Compound, Case, Theory, Remark, Smallest bond length d(Zr–O) [Å], Largest bond length d(Zr–O) [Å], Zr–N(ads) bond length [Å]
"hydroxylated monoclinic ZrO2(-111), with 4.5 bridging OH per nm²", "surface Zr atom (bonded to 7 O, and to N of the adsorbate; 1.2 Å below the adsorbate-free surface's top heavy atom) beside the adsorbed product of the step O-H* + SiH2(NEt2)2 → O-SiH2(NEt2)* + HNEt2, coverage 0.75 per nm²", r2SCAN+rVV10, the product may have lower forms, 2.12, 2.41, 2.75